| crystal | symmetry | case | method | result |
|---|---|---|---|---|
| CaCePd2As2 | Pmma, no. 51 | - | OFR2 | magnetic moment 0.09 μ_B/atom |
| KCdInCl6 | P312 | - | r2SCAN meta-GGA | single-crystal elastic constant C33 16.16 GPa; single-crystal elastic constant C44 8.32 GPa; VRH Poisson's ratio 0.320; speed of sound (longitudinal, polycrystalline) 3.091 km/s; shear sound speed (polycrystalline) 1.591 km/s; elastic-constant Debye temperature TD 171.7 K |
| Co2AlSi2 | P-3m1 | +3.38% shear strain between [1-100] and [11-20] | WC | electronic density of states near the Fermi level (within about 0.2 eV) 0.293 states/eV per atom |
| B1 AlN | - | +0.75% uniaxial strain along [001] | MN12-L | electron band mass 0.36 m0 |